crystal  space group  system  theory  remark  result
KGaSe₂  I4/mcm, tetragonal  -  HSE06  -  computed minimum direct band gap 3.297 eV
Al7P2As3Sb2  R3m  -  GGA-PBEsol  -  minimum optical phonon frequency ω_min at the Γ point (imaginary modes negative) 34.97 cm⁻¹
TeSe₂  C2/m, monoclinic  -1% axial strain in the [001] direction  HSE06+D3(BJ)  doubtful: it relaxed to a cell whose proportions differ from the given one's by over 8%  computed bandgap energy 0.57 eV
gamma′-GaSe  R-3m  -3% biaxial strain in the (0001) plane  r2SCAN+D3(BJ)  -  E(ε) − E(0) 18.69 meV atom⁻¹; average in-plane stress (σ_xx + σ_yy)/2 (tensile > 0) -4.212 GPa